We ran PET-OMat-S (machine-learned potential) on MgPb₃Se₄ in Pm-3m (remark: doubtful: the cell and its end members may not have kept one structure) and found that its ΔH_mix relative to PbSe (Fm-3m) and MgSe (Fm-3m) is 85.08 meV per atom.